Computed values

formula & space group & system & functional & remark & result \\
\hline
Al1 Na1 P2 Se6 & - & neutral aluminum monovacancy in a sheet, supercell size: 40 atoms & HISS & - & electron affinity (EA) 6.31 eV \\
At1 Ca1 F1 & P4/nmm & nanosheet, layer count 3 & HSEsol & - & theoretical E$_g$ 3.85 eV \\
YbPdPb & P-62m & - & r²SCAN & doubtful: the average over energy may be far from the value at the Fermi level itself, and can even change the other way & density of states within about 0.4 eV of the Fermi energy 4.292 states/eV per atom \\
Mo1 Pt2 & Immm & (100) slab, 6.9 Å thick film & HSEsol+SOC & - & density of states within about 0.2 eV of the Fermi energy 0.600 states/eV per atom \\
Au4 In3 Sb1 & Pmm2 & - & r²SCAN & - & density of states within about 0.4 eV of the Fermi energy 0.322 states/eV per atom \\
Al3 Ge2 Sc2 & C2/m & (100) slab, 14.4 Å thick film & HSE06 & - & density of states within about 0.2 eV of the Fermi energy 0.313 states/eV per atom \\
Nb1 Rh1 Ta1 Ti1 & F$\bar{4}$3m & (110) slab, 8.9 Å thick film & PBEsol & - & density of states within about 0.2 eV of the Fermi energy 1.136 states/eV per atom \\
Se2 Te1 Zn3 & I$\bar{4}$m2 & - & N12 & doubtful: it includes the strain energy of another functional's geometry & heat of formation -0.54 eV per atom \\